First-principles data

1. GaGe2Sb (space group No. 122), at a pressure of 3 GPa: r2SCAN (remark: without LO-TO splitting) top zone-centre optical mode 294 1/cm